1. gaseous ZrF4(thf), name: tetrafluoro(tetrahydrofuran)zirconium: binary-encounter-Bethe (BEB) theory on G0W0 levels//ωB97X-D3(BJ) (remark: not checked against measurements) electron-impact TICS at 12 eV 0.0285 Å², electron-impact TICS at 15 eV 0.731 Å², electron-impact TICS at 20 eV 4.42 Å², electron-impact TICS at 30 eV 10.8 Å², electron-impact TICS at 50 eV 17.1 Å², electron-impact TICS at 70 eV 19.4 Å²
2. gaseous NiHF, name: fluorohydridonickel: binary-encounter-Bethe (BEB) theory on G0W0 levels//ωB97X-D3(BJ) (remark: not checked against measurements) electron-impact TICS at 12 eV 0.0131 Å², electron-impact TICS at 15 eV 0.404 Å², electron-impact TICS at 20 eV 1.38 Å², electron-impact TICS at 30 eV 2.80 Å², electron-impact TICS at 50 eV 4.20 Å², electron-impact TICS at 70 eV 4.76 Å²
3. gaseous RuOCl2, name: dichlorooxoruthenium: binary-encounter-Bethe (BEB) theory on Hartree-Fock orbitals with an ωB97M-V threshold (remark: not checked against measurements; a ground state's spin is unsure) electron-impact TICS at 12 eV 0.228 Å²
4. gaseous BMe2(OAc), name: (acetato)dimethylborane: binary-encounter-Bethe (BEB) theory on G0W0 levels//ωB97X-D3(BJ) (remark: not checked against measurements) electron-impact TICS at 12 eV 0.116 Å², electron-impact TICS at 15 eV 1.30 Å², electron-impact TICS at 20 eV 4.64 Å², electron-impact TICS at 30 eV 9.92 Å², electron-impact TICS at 50 eV 14.5 Å², electron-impact TICS at 70 eV 15.7 Å²
5. gaseous NiPr, name: isopropylnitrene: binary-encounter-Bethe (BEB) theory on G0W0 levels//ωB97X-D3(BJ) (remark: not checked against measurements) electron-impact TICS at 12 eV 0.126 Å², electron-impact TICS at 15 eV 0.853 Å², electron-impact TICS at 20 eV 3.09 Å², electron-impact TICS at 30 eV 6.54 Å², electron-impact TICS at 50 eV 9.51 Å², electron-impact TICS at 70 eV 10.2 Å²
6. gaseous ZnMe(OSiH3), name: methyl(siloxo)zinc: binary-encounter-Bethe (BEB) theory on G0W0 levels//ωB97X-D3(BJ) (remark: not checked against measurements) electron-impact TICS at 12 eV 0.285 Å², electron-impact TICS at 15 eV 1.49 Å², electron-impact TICS at 20 eV 4.01 Å², electron-impact TICS at 30 eV 7.62 Å², electron-impact TICS at 50 eV 10.7 Å², electron-impact TICS at 70 eV 11.5 Å²
7. gaseous TiH2Cl2, name: dichlorodihydridotitanium: binary-encounter-Bethe (BEB) theory on G0W0 levels//ωB97X-D3(BJ) (remark: not checked against measurements) electron-impact TICS at 12 eV 0.0128 Å², electron-impact TICS at 15 eV 1.48 Å², electron-impact TICS at 20 eV 4.33 Å², electron-impact TICS at 30 eV 7.90 Å², electron-impact TICS at 50 eV 10.6 Å², electron-impact TICS at 70 eV 11.1 Å²
8. gaseous GeCl3(OSiMe3), name: trichloro(trimethylsiloxy)germane: binary-encounter-Bethe (BEB) theory on G0W0 levels//ωB97X-D3(BJ) (remark: not checked against measurements) electron-impact TICS at 12 eV 0.208 Å², electron-impact TICS at 15 eV 2.80 Å², electron-impact TICS at 20 eV 9.32 Å², electron-impact TICS at 30 eV 18.3 Å², electron-impact TICS at 50 eV 25.5 Å², electron-impact TICS at 70 eV 26.8 Å²
9. gaseous CrOBr3, name: tribromooxochromium: binary-encounter-Bethe (BEB) theory on Hartree-Fock orbitals with an ωB97M-V threshold (remark: not checked against measurements; its ionization threshold is unsure) electron-impact TICS at 12 eV 0.288 Å²
10. gaseous Zn(OMe)2, name: dimethoxozinc: binary-encounter-Bethe (BEB) theory on G0W0 levels//ωB97X-D3(BJ) (remark: not checked against measurements) electron-impact TICS at 12 eV 0.482 Å², electron-impact TICS at 15 eV 1.46 Å², electron-impact TICS at 20 eV 3.82 Å², electron-impact TICS at 30 eV 7.53 Å², electron-impact TICS at 50 eV 11.1 Å², electron-impact TICS at 70 eV 12.2 Å²
11. gaseous BiCl3, name: bismuth trichloride: binary-encounter-Bethe (BEB) theory on G0W0 levels//ωB97X-D3(BJ) (remark: not checked against measurements) electron-impact TICS at 12 eV 0.251 Å², electron-impact TICS at 15 eV 2.58 Å², electron-impact TICS at 20 eV 6.40 Å², electron-impact TICS at 30 eV 11.2 Å², electron-impact TICS at 50 eV 14.6 Å², electron-impact TICS at 70 eV 14.9 Å²
12. gaseous SnCl3(dmae), name: trichloro(2-dimethylaminoethoxo)tin: binary-encounter-Bethe (BEB) theory on G0W0 levels//ωB97X-D3(BJ) (remark: not checked against measurements) electron-impact TICS at 12 eV 0.610 Å², electron-impact TICS at 15 eV 3.75 Å², electron-impact TICS at 20 eV 10.2 Å², electron-impact TICS at 30 eV 19.5 Å², electron-impact TICS at 50 eV 27.1 Å², electron-impact TICS at 70 eV 28.6 Å²